Calculations on a nonpolar o-phase (Pbcn) HfO2 (111) film with 5 layers of metal ions and vacuum on both sides (indexing cell: 4.9 × 5.7 × 5.2 Å, in-plane lattice: relaxed, reference area: as cut, surfaces: bare) with r2SCAN on r2SCAN+rVV10 geometries (remark: not checked against measurements; the film left that phase as it relaxed, and what it became depends on the search) yield an excess energy per surface area (mean of both faces, relative to the crystal) of 1.143 J/m², an energy relative to the bulk monoclinic (P21/c) phase of 436.0 meV per cation and a magnitude of the difference between its faces' vacuum levels of 0.01 eV.